Computed values

MS0 run on Pt2Cu, (0001) film, about 13 Å thick, with Ni for the outermost Pt finished: electron work function = 5.00 eV
r2SCAN+SOC run on (100) Ag2 La1 Sn2 surface (space group I4/mmm), film thickness 6.8 Å finished: electron work function = 3.85 eV
hybrid DFT (HSE06) run on (11-20) Cu1 Ni1 Si1 Sr1 surface (space group R3m), film thickness 4.0 Å finished: electron work function = 3.11 eV
HISS run on Lu5Ir2 (space group C2/c), (001) surface, 10.4 Å film finished: electron work function = 3.26 eV
DFT-PBEsol run on (11-20) Cr1 F6 Tl2 surface (space group P-3m1), film thickness 8.7 Å finished: electron work function = 6.10 eV
HSEsol run on (11-20) Ag1 In2 Ni2 surface (space group P3m1), film thickness 8.6 Å finished: electron work function = 4.38 eV
DFT-PBEsol run on (100) B1 C1 U1 surface (space group Cmcm), film thickness 7.2 Å finished: electron work function = 3.41 eV
DFT-PBEsol run on (001) Co1 Se2 surface (space group Fd-3m), film thickness 4.8 Å finished: electron work function = 4.92 eV